r²SCAN gives Sn4Cu9Ca (space group No. 140) a formation energy from the elements of -0.1 eV per atom.
r2SCAN+U gives MgTiVP3O12 (space group No. 9) a formation energy from the elements of -2.8 eV per atom.
r²SCAN gives Fe2La2O5S2 (space group No. 12) a formation energy from the elements of -2.2 eV per atom.
r2SCAN+rVV10 predicts that VTiTe4 (space group No. 12) has a formation energy from the elements of -0.6 eV per atom.
r2SCAN+rVV10 gives C12H11NO3 (space group No. 2) a formation energy from the elements of -0.2 eV per atom.
r²SCAN predicts that Co5YP3 (space group No. 63) has a formation energy from the elements of -0.7 eV per atom.
r²SCAN predicts that AuAg3La2 (space group No. 25) has a formation energy from the elements of -0.5 eV per atom.
r²SCAN predicts that NbPd3Ba4O12 (space group No. 166) has a formation energy from the elements of -2.1 eV per atom.
r²SCAN gives IrRhLa2B2N2 (space group No. 115) a formation energy from the elements of -1.2 eV per atom.
r²SCAN gives AlIrTa (space group No. 107) a formation energy from the elements of -0.7 eV per atom.
r2SCAN+rVV10 gives SrAu2Br8 (space group I422) a formation energy from the elements of -0.8 eV per atom.
r2SCAN+U gives Rb3PbMn2F9 (space group P-3m1) a formation energy from the elements of -2.9 eV per atom.
r²SCAN gives Ga2In4Ba (space group No. 65) a formation energy from the elements of -0.3 eV per atom.
r2SCAN+rVV10 gives VAt3 (space group P63/mcm) a formation energy from the elements of -0.4 eV per atom.
r²SCAN predicts that Zn15Pd2Ca2 (space group No. 166) has a formation energy from the elements of -0.3 eV per atom.
r²SCAN predicts that ZrTaGaC (space group P-6m2) has a formation energy from the elements of -0.7 eV per atom.
r²SCAN gives Sn5As4P (space group No. 139) a formation energy from the elements of 0.0 eV per atom.
r²SCAN predicts that Ni2Pt (space group C2/m) has a formation energy from the elements of -0.1 eV per atom.
r2SCAN+rVV10 gives TlRbTe (space group No. 62) a formation energy from the elements of -0.8 eV per atom.
r²SCAN gives RbNaOsO4 (space group I-4) a formation energy from the elements of -1.5 eV per atom.
r²SCAN gives CuPd2Mg3 (space group No. 65) a formation energy from the elements of -0.5 eV per atom.
r²SCAN gives ZrTiCS (space group P-3m1) a formation energy from the elements of -1.5 eV per atom.
r2SCAN+rVV10 predicts that Ba6PS3Cl2 (space group No. 12) has a formation energy from the elements of -2.3 eV per atom.
r²SCAN predicts that ZrAg2CaF8 (space group No. 47) has a formation energy from the elements of -3.1 eV per atom.
r2SCAN+rVV10 gives NiLa4Te3 (space group No. 65) a formation energy from the elements of -1.4 eV per atom.
r2SCAN+rVV10 gives FrAgCl4 (space group C2/c) a formation energy from the elements of -1.1 eV per atom.
r2SCAN+rVV10 gives Au2AgRbS2 (space group No. 12) a formation energy from the elements of -0.5 eV per atom.
r2SCAN+U predicts that Cr2FeKO8 (space group No. 147) has a formation energy from the elements of -1.8 eV per atom.
r²SCAN predicts that NbTi2La2RbO10 (space group No. 99) has a formation energy from the elements of -3.3 eV per atom.
r2SCAN+rVV10 predicts that Cd3AsIBr2 (space group No. 6) has a formation energy from the elements of -0.6 eV per atom.
r2SCAN+rVV10 gives ZnCe4Se3 (space group No. 221) a formation energy from the elements of -1.6 eV per atom.
r²SCAN predicts that Au3Ag2 (space group No. 2) has a formation energy from the elements of -0.1 eV per atom.